Compound, Space group, Method, Remark, Bulk over shear modulus, Longitudinal sound speed [km/s], Transverse sound speed [km/s], Mean sound speed [km/s], Debye temperature [K], Minimum lattice thermal conductivity [W/(m K)]
La5Pt3Cu2Al15, I4mm, r2SCAN, "metallic, and in good metals electrons carry most of the heat", 1.78, 5.19, 2.94, 3.27, 358, 0.83
LaRh3P2, C2/m, r2SCAN, "metallic, and in good metals electrons carry most of the heat", 2.37, 5.55, 2.89, 3.23, 380, 0.98
Y2NiCu3Ge4, P-4m2, r2SCAN, "metallic, and in good metals electrons carry most of the heat", 3.29, 4.69, 2.18, 2.46, 287, 0.78
Co3Ni4, I4/mmm, r2SCAN, "metallic, and in good metals electrons carry most of the heat", 2.14, 6.25, 3.35, 3.74, 507, 1.5
SmSF, P4/nmm, r2SCAN, -, 1.92, 5.41, 3.00, 3.34, 386, 0.95
YCu3Rh4O12, Im-3, r2SCAN, -, 2.85, 6.96, 3.40, 3.82, 526, 1.6
CaLaCuIn, F-43m, r2SCAN, "metallic, and in good metals electrons carry most of the heat", 2.48, 3.64, 1.86, 2.09, 207, 0.46
Ba2Zr6BCl17, I4/m, r2SCAN+rVV10, -, 1.45, 3.63, 2.17, 2.40, 246, 0.52
Y2Ga3, Cmcm, r2SCAN, "metallic, and in good metals electrons carry most of the heat", 1.37, 5.12, 3.12, 3.44, 365, 0.80
Y2(SO4)3 (yttrium sulfate), R-3c, r2SCAN, -, 2.65, 5.27, 2.64, 2.96, 342, 0.88
Ca2Sn3O8, C2/m, r2SCAN, -, 2.37, 6.05, 3.14, 3.52, 436, 1.2
ordered CaHf0.5Zr0.5N2, P2/m, r2SCAN, -, 1.30, 7.50, 4.62, 5.10, 644, 1.7
Y3CuAu3, Imm2, r2SCAN, "metallic, and in good metals electrons carry most of the heat", 4.61, 3.43, 1.41, 1.59, 168, 0.44
AgHgSI, P212121, r2SCAN+rVV10, -, 3.89, 2.34, 1.02, 1.15, 112, 0.26
La4Al3Sn, Pmm2, r2SCAN, "metallic, and in good metals electrons carry most of the heat", 1.80, 4.13, 2.33, 2.60, 247, 0.50
Ba2Ir2Sn2N, C2/m, r2SCAN, "metallic, and in good metals electrons carry most of the heat", 2.35, 3.26, 1.70, 1.90, 191, 0.42